Simulation summary

DFT (LDA) run on Ta2Co5NiAl4 [I4/mmm] finished: density of states within about 0.4 eV of the Fermi level = 0.602 states/eV per atom
DFT-HSE06 run on RuFeTe4 [P2/m], Bi at the Te position (3-fold site), 1 in 16 finished: substitution energy = 1.3 eV
r2SCAN+D3(BJ) run on Ti2PdCu2Zn2 [R-3m], neutral Pd on the Zn site, 28-atom cell, from the pure elements (remark: doubtful: it includes the strain energy of another functional's geometry) finished: formation energy = 0.0 eV
DFT-HSE06 run on Bi3Se3O [P6_3/m], (0001) surface plane, 15.1 Å film finished: work function = 3.3 eV